Calculated properties

The (11-20) surface of rhombohedral intermetallic Ir2CoPt (R3m) (thickness t = 4.0 Å) was studied in DFT-PBEsol, where its density of states within about 0.2 eV of the Fermi level equals 1.457 states/eV per atom, its spin polarisation near the Fermi level equals -7.99 % and its largest spin moment on one atom equals 1.954 μB. Substitutional scandium on the chromium site (Sc(Cr)) in rhombohedral magnesium chromium oxide (MgCrO3) (R-3) (1 out of 8) was studied in r²SCAN+rVV10, where its density of states within about 0.4 eV of the Fermi level equals 0.340 states/eV per atom, its spin polarisation near the Fermi level equals 100 %, its net spin moment of the cell equals 13 μB and its largest spin moment on one atom equals 1.871 μB. trigonal lithium ruthenium bromide (Li2RuBr6) (P-31m) was studied in r²SCAN+D3(BJ)-ATM, where its net magnetic moment equals 0.22 μB per atom. Within DFT-r2SCAN, Ag substituting for Zn in Au3Zn (P-6m2) (1 in 9) (remark: doubtful) is found to have a density of states within about 0.4 eV of the Fermi level of 0.369 states/eV per atom. Substitutional silver on the bismuth site (Ag(Bi)) (site 1 of 2) in rhombohedral barium bismuthate (x_Ag = 12.5%) was studied in GAM, where its theoretical gap between filled and empty levels equals 0.000 eV. Within DFT (LDA), CsClF6 (R-3) is found to have a volume of 14.3 Å³ per atom. Within DFT-HSE06, the (110) surface of tetragonal intermetallic Fe4PtPd2Ni3 (P4mm) (thickness t = 7.4 Å) (remark: doubtful: it includes the strain energy of another functional's geometry) is found to have a surface energy of 1.75 J/m². Within PET-OMat-S (machine-learned potential), substitutional gold on the tin site (Au(Sn)) in orthorhombic lead tin mercury telluride (PbSn2HgTe4) (Pmmm) (1 out of 8) is found to have a substitution energy of 0.96 eV. Substitutional selenium on the chlorine site (Se(Cl)) in rhombohedral CsICl6 (R-3m) (1 out of 24) was studied in DD-RSH-CAM, where its theoretical gap between filled and empty levels equals 2.451 eV, its net spin moment of the cell equals 1 μB and its largest spin moment on one atom equals 0.478 μB. Within DFT-r2SCAN, Au substituting for Cu (site 1 of 4) in Cu10Sn3 (P63/m) (1 in 20) is found to have a lattice constant a of 7.324 Å, a lattice constant c of 7.897 Å, a mean distance from the doped site to its 6 nearest neighbours of 2.685 Å and a change in volume per atom of 1.847 %. P substituting for Ge (site 9 of 12) in SnGe12Si3 (Pm) (1 in 24) was studied in SCAN+rVV10 (remark: doubtful: it includes the strain energy of another functional's geometry), where its substitution energy equals 0.48 eV. Within r²SCAN+D3(BJ), a 2D form of orthorhombic GeSeTe (Pmm2) (5-layer slab) (remark: doubtful) is found to have a work function of 4.61 eV.